amorphous HfO2 surface at a coverage of 6.7 F atoms per nm², C atom (bonded to 3 H and Al, and to Hf of the surface) of intact adsorbed AlMe3, coverage 0.84 per nm² by r²SCAN ΔSCF on r²SCAN+rVV10 geometries (remark: not checked against measurements; one small patch, and a learned potential made the glass; the surface is metastable, as it has a lower form) => C 1s binding energy shift relative to C bonded to 3 H and Al in gas-phase trimethylaluminum -0.28 eV, C 1s BE shift (initial-state only, vs. C bound to 3 H and Al in Me3Al gas) 1.14 eV, final-state relaxation contribution to the C 1s BE shift with respect to the C atom bonded to 3 H and Al in the gas-phase trimethylaluminium molecule -1.42 eV
clean rutile-TiO2(110) slab, C atom (in C2H5Zn; bonded to 3 H and C) of the adsorbed product of the step ZnEt2 → ZnEt* + Et*, coverage 0.87 per nm² by HSE06 ΔSCF on r²SCAN+rVV10 geometries (remark: not checked against measurements; the product may have lower forms) => C 1s CLS referenced to C bonded to 3 H and C in the free ZnEt2 molecule -0.24 eV
clean Ta(110) surface, C atom (bonded to H and 2 C, and to 2 Ta of the surface; C-C 1.50 Å, C-surface Ta 2.37 to 2.45 Å) of intact adsorbed pyridine, coverage 0.81 per nm² by r²SCAN ΔSCF on r²SCAN+rVV10 geometries (remark: not checked against measurements) => core-level C 1s binding-energy shift (relative to C bonded to H and 2 C in gaseous pyridine, 1.39 and 1.39 Å from its heavy neighbours, after adding the adsorbate-free surface's work function) -1.67 eV, initial-state part of the C 1s shift (relative to C bonded to H and 2 C in gaseous pyridine, 1.39 and 1.39 Å from its heavy neighbours, after adding the adsorbate-free surface's work function) 1.34 eV, final-state (screening) part of the C 1s shift (relative to C bonded to H and 2 C in gaseous pyridine, 1.39 and 1.39 Å from its heavy neighbours, after adding the adsorbate-free surface's work function) -3.01 eV
diamond (111) capped by a monolayer of H, one on each top C, C atom (in C2H5Zn; bonded to 3 H and C) of the adsorbed product of the step C-H* + ZnEt2 → C-ZnEt* + C2H6, coverage 1.14 per nm² by r²SCAN ΔSCF on r²SCAN+rVV10 geometries (remark: not checked against measurements; the product may have lower forms) => C 1s CLS referenced to C bonded to 3 H and C in the free ZnEt2 molecule -1.33 eV, initial-state part of the C 1s shift (relative to C bonded to 3 H and C in gaseous ZnEt2) -0.18 eV, C 1s CLS, final-state part, vs. C bonded to 3 H and C in ZnEt2(g) -1.15 eV
bare Si(100), with buckled dimers (p(2×2)), C atom (bonded to 3 H and C; one of 4 alike) of intact adsorbed SiH3(NiPr2), coverage 0.85 per nm² by PBEsol ΔSCF on r²SCAN+rVV10 geometries (remark: not checked against measurements; at best metastable, as a reacted form is lower) => C 1s core-level shift (CLS) from the line of C with bonds to 3 H and to C in gas-phase SiH3(NiPr2) -0.47 eV
clean AlN(10-10), C atom (in C2H6N; bonded to 3 H and N; C-N 1.46 Å) of reacted W(NtBu)2(NMe2)2 (split into C10H24N3W (on Al and N) and C2H6N (on Al)), coverage 0.59 per nm² by HSE06 ΔSCF on r²SCAN+rVV10 geometries (remark: not checked against measurements; other products may be lower) => core-level C 1s binding-energy shift relative to C bonded to 3 H and N in gaseous W(NtBu)2(NMe2)2 -1.11 eV
α-cristobalite SiO2(101) surface with 2.4 OSi(CH3)3 and 2.4 OH groups per nm², C atom (in a molecule with no bond to the surface; bonded to H, 2 C and Hf; one of 8 alike) of intact adsorbed Hf(MeCp)2Me(OMe), coverage 0.61 per nm² by HSE06 ΔSCF on r²SCAN+rVV10 geometries (remark: not checked against measurements; one of several forms of this termination) => core-level C 1s binding-energy shift (relative to C bonded to H, 2 C and Hf in gaseous Hf(MeCp)2Me(OMe), a mean over 8 such atoms) -0.80 eV
bare GaAs(110), C atom (bonded to H and 2 C; one of 2 alike) of intact adsorbed MgCp2, coverage 0.74 per nm² by PBEsol ΔSCF on r²SCAN+rVV10 geometries (remark: not checked against measurements; partly dissociated, with a bond stretched by over 18%) => shift in carbon 1s binding energy from that of carbon bonded to H, 2 C and Mg in gaseous bis(cyclopentadienyl)magnesium -1.25 eV
clean Ru(0001) surface, C atom (bonded to 3 H and C; one of 4 alike) of intact adsorbed Hf(OEt)4, coverage 0.63 per nm² by RPBE ΔSCF on r²SCAN+rVV10 geometries (remark: not checked against measurements) => core-level C 1s binding-energy shift (relative to C bonded to 3 H and C in gaseous Hf(OEt)4, after adding the adsorbate-free surface's work function) -1.06 eV
gaseous fluoromethane (CH3F), C atom (bonded to 3 H and F), isolated molecule by CCSD(T) with a fixed core hole on r²SCAN+rVV10 geometries => C 1s core-level shift with respect to C bound to 4 H atoms in gaseous CH4 2.73 eV
β-Si3N4 (0001) with surface densities of 6.0 nm⁻² for OH and 6.0 nm⁻² for NH, C atom (in C16H40N4Ta, which has no bond to the surface; bonded to 2 H, N and C; one of 6 alike) of reacted Ta(NtBu)(NEt2)3 (turned into C16H40N4Ta (with H from the slab, with no bond to the surface)), coverage 0.67 per nm² by PBEsol ΔSCF on r²SCAN+rVV10 geometries (remark: not checked against measurements; the surface is metastable, as it has a lower form; other products may be lower) => core-level C 1s binding-energy shift (relative to C bonded to 2 H, N and C in gaseous Ta(NtBu)(NEt2)3, a mean over 6 such atoms) 0.76 eV
a-Al2O3 functionalized with OH at 7.2 groups/nm², C atom (bonded to N and 2 C; one of 2 alike) of intact adsorbed benzotriazole, coverage 0.90 per nm² by HSE06 ΔSCF on r²SCAN+rVV10 geometries (remark: not checked against measurements; one small patch, and a learned potential made the glass; the surface is metastable, as it has a lower form) => core-level C 1s binding-energy shift (relative to C bonded to N and 2 C in gaseous benzotriazole, a mean over 2 such atoms) -0.13 eV
adsorbate-free β-Ga2O3(010), C atom (bonded to 3 F and C; C-F 1.33 to 1.35 Å, C-C 1.55 Å) of intact adsorbed hexafluoroacetylacetone (enol), coverage 0.73 per nm² by PBEsol ΔSCF on r²SCAN+rVV10 geometries (remark: not checked against measurements; the surface is metastable, as it has a lower form; at best metastable, as a reacted form is lower; a bond of the surface opens) => ΔBE(C 1s) vs. Hhfac(g) (C bonded to 3 F and C, heavy neighbors at 1.32, 1.34, 1.35, 1.54 Å) -0.97 eV
clean Cu2O(111), C atom (bonded to 3 H and C) of intact adsorbed EtOH, coverage 0.81 per nm² by PBEsol ΔSCF on r²SCAN+rVV10 geometries (remark: not checked against measurements; another termination may be more stable; the surface is metastable, as it has a lower form; includes a rearrangement of the slab) => core-level C 1s binding-energy shift relative to C bonded to 3 H and C in gaseous EtOH -0.47 eV
4H-SiC, complex of a silicon-on-carbon antisite and a silicon-on-carbon antisite, 4H polytype, charge 0, on the C site with 4 Si at 1.89 Å and the C site with 4 Si at 1.88 to 1.90 Å, atom: C with 4 Si at 1.86 to 1.89 Å, 5.4 Å from the defect by r²SCAN ΔSCF (remark: such values missed their lab check) => C 1s binding energy shift with respect to the corresponding site in the pristine bulk -0.13 eV, C 1s BE shift referenced to the mean over C sites in the pristine host -0.10 eV, initial-state contribution to the C 1s core-level shift relative to the same site in the perfect crystal -0.16 eV, final-state contribution to the C 1s core-level shift relative to the same site in the perfect crystal 0.03 eV
clean Cu(111) surface, C atom (in CH3; bonded to 3 H, and to 3 Cu of the surface; one of 2 alike) of the adsorbed product of the step AlMe2* → AlMe* + Me* (earlier: AlMe3 monomer dissociates at its bond to Me), coverage 1.14 per nm² by r²SCAN ΔSCF on r²SCAN+rVV10 geometries (remark: not checked against measurements; the product may have lower forms) => C 1s CLS (reference: C bonded to 3 H and Al in TMAl gas, WF of the adsorbate-free surface added) -0.91 eV, initial-state part of the C 1s shift (relative to C bonded to 3 H and Al in gaseous AlMe3, after adding the adsorbate-free surface's work function) 2.35 eV, final-state (screening) part of the C 1s shift (relative to C bonded to 3 H and Al in gaseous AlMe3, after adding the adsorbate-free surface's work function) -3.26 eV
Ir(111) surface with a 1/4 ML (2×2) oxygen overlayer in fcc hollow sites, C atom (bonded to H, 2 C and Ru; one of 7 alike) of intact adsorbed Ru(EtCp)2, coverage 0.98 per nm² by PBEsol ΔSCF on r²SCAN+rVV10 geometries (remark: not checked against measurements; partly dissociated, with a bond stretched by over 18%; the hole is probably overscreened in this small cell) => core-level C 1s binding-energy shift (relative to C bonded to H, 2 C and Ru in gaseous Ru(EtCp)2, a mean over 7 such atoms, after adding the adsorbate-free surface's work function) 0.87 eV
clean Si-Co-Si trilayer-terminated CoSi2(111), C atom (bonded to H, 2 C and Zr) of intact adsorbed ZrCp(NMe2)3, coverage 0.91 per nm² by PBEsol ΔSCF on r²SCAN+rVV10 geometries (remark: not checked against measurements; partly dissociated, with a bond stretched by over 18%; a charge-transfer final state, so the main line may lie higher) => core-level C 1s binding-energy shift (relative to C bonded to H, 2 C and Zr in gaseous ZrCp(NMe2)3, after adding the adsorbate-free surface's work function) -0.61 eV
SiO2 film on (1-100)-oriented 4H-SiC, C atom (bonded to 1 H at 1.10 Å and 3 Si at 1.89 Å; bonded to the added H; 3.0 Å into the 4H-SiC from the interface) at interstitial H (charge +1; 2.1 Å into the 4H-SiC from the interface) in a stack by PBEsol ΔSCF on HSE06 geometries (remark: atoms' shifts narrowly missed their lab check; one small model of the interface) => ΔBE(C 1s) vs. the interior average of defect-free 4H-SiC 1.12 eV, C 1s initial-state shift with respect to the average binding energy in the interior of the 4H-SiC without the defect 1.10 eV, core-hole relaxation contribution to the C 1s chemical shift vs. the defect-free 4H-SiC interior average 0.02 eV
bare monoclinic ZrO2(-111), C atom (in C4H9S; bonded to 2 H and 2 C; 2.7 Å above the adsorbate-free surface's top heavy atom) of reacted BuSH (split into C4H9S (on Zr) and H (on O)), coverage 0.75 per nm² by HSE06 ΔSCF on r²SCAN+rVV10 geometries (remark: not checked against measurements; other products may be lower) => core-level C 1s binding-energy shift (relative to C bonded to 2 H and 2 C in gaseous BuSH, 1.52 and 1.53 Å from its heavy neighbours) -0.98 eV
clean RuAl(110), C atom (bonded to H, 2 C and Ru, and to Ru of the surface) of intact adsorbed (2,4-dimethylpentadienyl)(ethylcyclopentadienyl)ruthenium, coverage 1.00 per nm² by RPBE ΔSCF on r²SCAN+rVV10 geometries (remark: not checked against measurements; partly dissociated, with a bond stretched by over 18%) => core-level C 1s binding-energy shift (relative to C bonded to H, 2 C and Ru in gaseous Ru(EtCp)(dmpd), 1.42, 1.43 and 2.20 Å from its heavy neighbours, after adding the adsorbate-free surface's work function) -0.32 eV
clean Mo(110) surface, C atom (bonded to 4 C; one of 2 alike) of intact adsorbed 2,2,6,6-tetramethyl-3,5-heptanedione (enol), coverage 0.65 per nm² by RPBE ΔSCF on r²SCAN+rVV10 geometries (remark: not checked against measurements) => core-level C 1s binding-energy shift (relative to C bonded to 4 C in gaseous Hthd, a mean over 2 such atoms, after adding the adsorbate-free surface's work function) -0.85 eV
Pt(111) surface with a 1/4 ML (2×2) oxygen overlayer in fcc hollow sites, C atom (in C9H15Pt; bonded to 3 H and Pt; 4.4 Å above the adsorbate-free surface's top heavy atom; one of 2 alike) of the adsorbed product of the step Pt(MeCp)Me3 → C9H15Pt* + H* (Pt(MeCp)Me3 dissociates at a C-H bond of the ring's methyl), coverage 0.94 per nm² by r²SCAN ΔSCF on r²SCAN+rVV10 geometries (remark: not checked against measurements; the program warned about the relaxation's electronic state; the product may have lower forms; a charge-transfer final state, so the main line may lie higher) => C 1s XPS chemical shift vs. C bonded to 3 H and Pt in gas-phase (MeCp)PtMe3 (adsorbate-free surface work function added) 0.25 eV, final-state (screening) part of the C 1s shift (relative to C bonded to 3 H and Pt in gaseous Pt(MeCp)Me3, after adding the adsorbate-free surface's work function) -1.68 eV
hydroxylated wurtzite ZnO(0001), with 5.6 bridging OH per nm², C atom (in C8H24N4Ta; bonded to 3 H and N; one of 8 alike) of the adsorbed product of the step O-H* + Ta(NMe2)5 → O-Ta(NMe2)4* + HNMe2, coverage 0.92 per nm² by PBEsol ΔSCF on r²SCAN+rVV10 geometries (remark: not checked against measurements; the slab has an unscreened polarization field; the product may have lower forms) => core-level C 1s binding-energy shift relative to C bonded to 3 H and N in gaseous Ta(NMe2)5 -2.32 eV